{"compound": "the reaction Al(CH3CH(CH2)CH3)(Cp)* → Al(CH3CH(CH2)CH3)* + (Cp)* on Al-terminated Al3Ta(110)", "method": "harmonic transition-state theory on optB88-vdW//rev-vdW-DF2", "remark": "the same calculation in rev-vdW-DF2 missed its lab check on barriers", "200 °C forward rate constant, log10(k/s⁻¹)": 6.8, "300 °C forward rate constant, log10(k/s⁻¹)": 7.9, "400 °C forward rate constant, log10(k/s⁻¹)": 8.6, "lg(k_rev/s⁻¹) at 300 °C, site-normalised, unit coverages": 7.8}